crystal & system & functional & remark & result \\
\hline
Mo(110) (clean surface) & ordered monolayer of the carboxylic acid C12H25NO2 (R-COOH → RCOO* + ½ H2, R = 11-aminoundecyl), 4.77 molecules/nm², 1 per cell & optB88-vdW on rev-vdW-DF2 geometries & not checked against measurements; a carboxylate has bent over, and binds through its carbon too & per-molecule reaction energy ΔE$_{r}$ (from the uncoated surface and gaseous reactant, ΔE$_{r}$ < 0 favorable) -3.70 eV \\
Ta(110) (clean surface) & ordered monolayer of the phosphonic acid C6H6F9O3P (R-PO(OH)2 → RPO3H* + ½ H2, R = 1H,1H,2H,2H-perfluorohexyl), 2.61 molecules/nm², 1 per cell & optB88-vdW on rev-vdW-DF2 geometries & not checked against measurements & per-molecule reaction energy ΔE$_{r}$ (from the uncoated surface and gaseous reactant, ΔE$_{r}$ < 0 favorable) -3.78 eV \\
uncoated RuAl(110) substrate & ordered monolayer of the alkyne C6H10 (R-C≡CH → RCC* + ½ H2, R = butyl), 5.32 molecules/nm², 2 per cell & rev-vdW-DF2 & not checked against measurements; r2SCAN+rVV10's magnetism here may be an artefact & per-molecule reaction energy ΔE$_{r}$ (from the uncoated surface and gaseous reactant, ΔE$_{r}$ < 0 favorable) -2.36 eV; area-normalised energy of reaction between the uncoated substrate and the vapour (negative when exothermic) -12.5 eV/nm²; bare-surface work function Φ$_{0}$ 4.94 eV \\
uncoated TiC(100) substrate & ordered monolayer of the amine C12H27N (R-NH2 → RNH2*, R = dodecyl), 4.29 molecules/nm², 2 per cell & BEEF-vdW on rev-vdW-DF2 geometries & not checked against measurements & per-molecule reaction energy ΔE$_{r}$ (from the uncoated surface and gaseous reactant, ΔE$_{r}$ < 0 favorable) -1.28 eV; bare-surface work function Φ$_{0}$ 4.65 eV \\
bare Ag(111) & ordered monolayer of the thiol C6HF5S (R-SH → RS* + ½ H2, R = pentafluorophenyl), 3.97 molecules per nm², 2 per cell & r2SCAN+rVV10 on rev-vdW-DF2 geometries & not checked against measurements; without the metal adatoms that real thiolates bind & per-molecule reaction energy ΔE$_{r}$ (from the uncoated surface and gaseous reactant, ΔE$_{r}$ < 0 favorable) -1.24 eV \\
bare monoclinic HfO2(001) & ordered monolayer of the phosphonic acid C6H2F5O3P (R-PO(OH)2 → RPO3H* + H*, R = pentafluorophenyl, H* on a surface anion), 2.53 molecules per nm², 2 per cell & r2SCAN+rVV10 on rev-vdW-DF2 geometries & not checked against measurements; the surface may rebuild to a lower form; protons moved, so the layer isn't quite the equation's product; includes a rearrangement of the surface & per-molecule reaction energy ΔE$_{r}$ (from the uncoated surface and gaseous reactant, ΔE$_{r}$ < 0 favorable) -4.73 eV \\
bare Pt(111) & ordered monolayer of the amine C8H19N (R-NH2 → RNH2*, R = octyl), 5 molecules per nm², 1 per cell & rev-vdW-DF2 & not checked against measurements & per-molecule reaction energy ΔE$_{r}$ (from the uncoated surface and gaseous reactant, ΔE$_{r}$ < 0 favorable) -1.52 eV; area-normalised energy of reaction between the uncoated substrate and the vapour (negative when exothermic) -7.6 eV/nm²; bare-surface work function Φ$_{0}$ 5.99 eV \\
4H-SiC(0001) with one OH on every top-layer Si atom & ordered monolayer of the aminosilane C15H35NSi (O-H* + R-SiMe2(NMe2) → O-SiMe2R* + HNMe2, R = undecyl), 2.44 molecules/nm², 1 per cell & BEEF-vdW on rev-vdW-DF2 geometries & not checked against measurements; on the hexagonally stacked one of this polytype's two terraces & per-molecule reaction energy ΔE$_{r}$ (from the uncoated surface and gaseous reactant, ΔE$_{r}$ < 0 favorable) -0.46 eV \\
pristine anatase TiO$_{2}$(101) & ordered monolayer of the phosphonic acid C6H6F9O3P (R-PO(OH)2 → RPO3H* + H*, R = 1H,1H,2H,2H-perfluorohexyl, H* on a surface anion), 3.45 molecules/nm², 2 per cell & optB88-vdW on rev-vdW-DF2 geometries & not checked against measurements & per-molecule reaction energy ΔE$_{r}$ (from the uncoated surface and gaseous reactant, ΔE$_{r}$ < 0 favorable) -3.01 eV \\
bare monoclinic ZrO2(001) & ordered monolayer of the amine C6H7N (R-NH2 → RNH2*, R = phenyl), 2.48 molecules per nm², 2 per cell & BEEF-vdW on rev-vdW-DF2 geometries & not checked against measurements; the surface may rebuild to a lower form; includes a rearrangement of the surface & per-molecule reaction energy ΔE$_{r}$ (from the uncoated surface and gaseous reactant, ΔE$_{r}$ < 0 favorable) -1.18 eV \\
uncoated MgO(100) substrate & ordered monolayer of the thiol C18H38S (R-SH → RS* + H*, R = octadecyl, H* on a surface anion), 3.79 molecules/nm², 1 per cell & optB88-vdW on rev-vdW-DF2 geometries & not checked against measurements; protons moved, so the layer isn't quite the equation's product & per-molecule reaction energy ΔE$_{r}$ (from the uncoated surface and gaseous reactant, ΔE$_{r}$ < 0 favorable) -2.63 eV \\
clean alpha-Al$_{2}$O$_{3}$ (1-102) & ordered monolayer of the sulfonic acid C6H6O3S (R-SO3H → RSO3* + H*, R = phenyl, H* on a surface anion), 4.11 molecules/nm², 2 per cell & optB88-vdW on rev-vdW-DF2 geometries & not checked against measurements & per-molecule reaction energy ΔE$_{r}$ (from the uncoated surface and gaseous reactant, ΔE$_{r}$ < 0 favorable) -3.94 eV \\
Au(111) (clean surface) & ordered monolayer of the thiol C11H24OS (R-SH → RS* + ½ H2, R = 11-hydroxyundecyl), 4.58 molecules/nm², 1 per cell & r2SCAN+rVV10 on rev-vdW-DF2 geometries & not checked against measurements; without the metal adatoms that real thiolates bind; without the herringbone reconstruction & per-molecule reaction energy ΔE$_{r}$ (from the uncoated surface and gaseous reactant, ΔE$_{r}$ < 0 favorable) -1.59 eV \\
Co(0001) (clean surface) & ordered monolayer of the sulfonic acid C6H6O3S (R-SO3H → RSO3* + ½ H2, R = phenyl), 3.81 molecules/nm², 2 per cell & optB88-vdW on rev-vdW-DF2 geometries & not checked against measurements & per-molecule reaction energy ΔE$_{r}$ (from the uncoated surface and gaseous reactant, ΔE$_{r}$ < 0 favorable) -1.85 eV \\
uncoated hexagonal La$_{2}$O$_{3}$ (0001) & ordered monolayer of the sulfonic acid C4H10O3S (R-SO3H → RSO3* + H*, R = butyl, H* on a surface anion), 2.99 molecules/nm², 2 per cell & BEEF-vdW on rev-vdW-DF2 geometries & not checked against measurements; includes a rearrangement of the surface & per-molecule reaction energy ΔE$_{r}$ (from the uncoated surface and gaseous reactant, ΔE$_{r}$ < 0 favorable) -2.49 eV \\
bare wurtzite ZnO(10-10) & ordered monolayer of the carboxylic acid C13H10O2 (R-COOH → RCOO* + H*, R = biphenyl-4-yl, H* on a surface anion), 2.39 molecules per nm², 2 per cell & rev-vdW-DF2 & not checked against measurements & per-molecule reaction energy ΔE$_{r}$ (from the uncoated surface and gaseous reactant, ΔE$_{r}$ < 0 favorable) -2.90 eV; area-normalised energy of reaction between the uncoated substrate and the vapour (negative when exothermic) -6.9 eV/nm² \\
bare CoSi2(111), ending in a Si-Co-Si trilayer & ordered monolayer of the carboxylic acid C5H10O2 (R-COOH → RCOO* + ½ H2, R = butyl), 3.28 molecules/nm², 2 per cell & r2SCAN+rVV10 on rev-vdW-DF2 geometries & not checked against measurements & per-molecule reaction energy ΔE$_{r}$ (from the uncoated surface and gaseous reactant, ΔE$_{r}$ < 0 favorable) -1.51 eV; bare-surface work function Φ$_{0}$ 5.34 eV \\
Rh(111) (clean surface) & ordered monolayer of the alcohol C18H38O (R-OH → RO* + ½ H2, R = octadecyl), 4.02 molecules/nm², 1 per cell & rev-vdW-DF2 & not checked against measurements & per-molecule reaction energy ΔE$_{r}$ (from the uncoated surface and gaseous reactant, ΔE$_{r}$ < 0 favorable) -1.85 eV; area-normalised energy of reaction between the uncoated substrate and the vapour (negative when exothermic) -7.4 eV/nm²; bare-surface work function Φ$_{0}$ 5.49 eV \\
Al(111) (clean surface) & ordered monolayer of the phosphonic acid C6H6F9O3P (R-PO(OH)2 → RPO3H* + ½ H2, R = 1H,1H,2H,2H-perfluorohexyl), 3.63 molecules/nm², 1 per cell & r2SCAN+rVV10 on rev-vdW-DF2 geometries & not checked against measurements; a thicker slab binds a little more weakly & per-molecule reaction energy ΔE$_{r}$ (from the uncoated surface and gaseous reactant, ΔE$_{r}$ < 0 favorable) -3.05 eV \\
bare WC(0001), ending in W & ordered monolayer of the amine C8H19N (R-NH2 → RNH2*, R = octyl), 4.55 molecules/nm², 1 per cell & r2SCAN+rVV10 on rev-vdW-DF2 geometries & not checked against measurements & per-molecule reaction energy ΔE$_{r}$ (from the uncoated surface and gaseous reactant, ΔE$_{r}$ < 0 favorable) -1.77 eV; bare-surface work function Φ$_{0}$ 5.15 eV \\
bare tetragonal SrTiO3(001), SrO-ended & ordered monolayer of the amine C6H7N (R-NH2 → RNH2*, R = phenyl), 4.95 molecules/nm², 3 per cell & BEEF-vdW on rev-vdW-DF2 geometries & not checked against measurements; protons moved, so the layer isn't quite the equation's product & per-molecule reaction energy ΔE$_{r}$ (from the uncoated surface and gaseous reactant, ΔE$_{r}$ < 0 favorable) -0.67 eV \\
adsorbate-free rutile-type GeO$_{2}$(110) & ordered monolayer of the alcohol C8H18O (R-OH → RO* + H*, R = octyl, H* on a surface anion), 4.2 molecules/nm², 3 per cell & BEEF-vdW on rev-vdW-DF2 geometries & not checked against measurements; sensitive to the slab's thickness; protons moved, so the layer isn't quite the equation's product & per-molecule reaction energy ΔE$_{r}$ (from the uncoated surface and gaseous reactant, ΔE$_{r}$ < 0 favorable) -1.30 eV \\
Cu(100) (clean surface) & ordered monolayer of the amine C6H7N (R-NH2 → RNH2*, R = phenyl), 5.26 molecules/nm², 2 per cell & BEEF-vdW on rev-vdW-DF2 geometries & not checked against measurements; not every molecule is bonded to the surface & per-molecule reaction energy ΔE$_{r}$ (from the uncoated surface and gaseous reactant, ΔE$_{r}$ < 0 favorable) -0.56 eV \\
bare tetragonal W2N(001), of the β-Mo2N type & ordered monolayer of the amine C12H27N (R-NH2 → RNH2*, R = dodecyl), 5.46 molecules per nm², 1 per cell & rev-vdW-DF2 & not checked against measurements; the uncoated surface has a lower, rebuilt form & per-molecule reaction energy ΔE$_{r}$ (from the uncoated surface and gaseous reactant, ΔE$_{r}$ < 0 favorable) -2.18 eV; area-normalised energy of reaction between the uncoated substrate and the vapour (negative when exothermic) -11.9 eV/nm² \\
uncoated GaN(10-10) substrate & ordered monolayer of the phosphonic acid C6H7O3P (R-PO(OH)2 → RPO3H* + H*, R = phenyl, H* on a surface anion), 3.04 molecules/nm², 1 per cell & r2SCAN+rVV10 on rev-vdW-DF2 geometries & not checked against measurements; protons moved, so the layer isn't quite the equation's product & per-molecule reaction energy ΔE$_{r}$ (from the uncoated surface and gaseous reactant, ΔE$_{r}$ < 0 favorable) -5.84 eV \\
bare Re(0001) & ordered monolayer of the carboxylic acid C11H5F17O2 (R-COOH → RCOO* + ½ H2, R = 1H,1H,2H,2H-perfluorodecyl), 2.54 molecules per nm², 1 per cell & BEEF-vdW on rev-vdW-DF2 geometries & not checked against measurements & per-molecule reaction energy ΔE$_{r}$ (from the uncoated surface and gaseous reactant, ΔE$_{r}$ < 0 favorable) -1.81 eV; bare-surface work function Φ$_{0}$ 5.24 eV \\
uncoated θ-TaN(0001) whose outermost layer is Ta & ordered monolayer of the phosphonic acid C4H11O3P (R-PO(OH)2 → RPO3H* + ½ H2, R = butyl), 4.48 molecules/nm², 1 per cell & rev-vdW-DF2 & not checked against measurements; the uncoated surface has a lower, rebuilt form & per-molecule reaction energy ΔE$_{r}$ (from the uncoated surface and gaseous reactant, ΔE$_{r}$ < 0 favorable) -3.37 eV; area-normalised energy of reaction between the uncoated substrate and the vapour (negative when exothermic) -15.1 eV/nm² \\
Ru(0001) (clean surface) & ordered monolayer of the alkyne C12H5F17 (R-C≡CH → RCC* + ½ H2, R = 1H,1H,2H,2H-perfluorodecyl), 3.17 molecules/nm², 2 per cell & rev-vdW-DF2 & not checked against measurements & per-molecule reaction energy ΔE$_{r}$ (from the uncoated surface and gaseous reactant, ΔE$_{r}$ < 0 favorable) -3.26 eV; area-normalised energy of reaction between the uncoated substrate and the vapour (negative when exothermic) -10.4 eV/nm²; bare-surface work function Φ$_{0}$ 5.35 eV \\
uncoated NiAl(110) substrate & ordered monolayer of the phosphonic acid C4H11O3P (R-PO(OH)2 → RPO3* + H2, R = butyl), 4.33 molecules/nm², 1 per cell & optB88-vdW on rev-vdW-DF2 geometries & not checked against measurements & per-molecule reaction energy ΔE$_{r}$ (from the uncoated surface and gaseous reactant, ΔE$_{r}$ < 0 favorable) -2.78 eV \\
Si(111):H (1 H per topmost Si) & ordered monolayer of the alkene C9H10 (Si-H* + R-CH=CH2 → Si-CH2CH2R*, R = benzyl), 3.91 molecules/nm², 2 per cell & r2SCAN+rVV10 on rev-vdW-DF2 geometries & not checked against measurements & per-molecule reaction energy ΔE$_{r}$ (from the uncoated surface and gaseous reactant, ΔE$_{r}$ < 0 favorable) -1.91 eV \\
uncoated RuO$_{2}$(110) substrate & ordered monolayer of the alcohol C4H10O (R-OH → RO* + H*, R = butyl, H* on a surface anion), 3.4 molecules/nm², 2 per cell & r2SCAN+rVV10 on rev-vdW-DF2 geometries & not checked against measurements; r2SCAN+rVV10's magnetism here may be an artefact; without spin, though the layer may be magnetic & per-molecule reaction energy ΔE$_{r}$ (from the uncoated surface and gaseous reactant, ΔE$_{r}$ < 0 favorable) -2.07 eV \\
uncovered β-Mo$_{2}$N (001) surface & ordered monolayer of the carboxylic acid C5H10O2 (R-COOH → RCOO* + ½ H2, R = butyl), 3.69 molecules/nm², 2 per cell & BEEF-vdW on rev-vdW-DF2 geometries & not checked against measurements; r2SCAN+rVV10's magnetism here may be an artefact; the uncoated surface has a lower, rebuilt form & per-molecule reaction energy ΔE$_{r}$ (from the uncoated surface and gaseous reactant, ΔE$_{r}$ < 0 favorable) -2.32 eV \\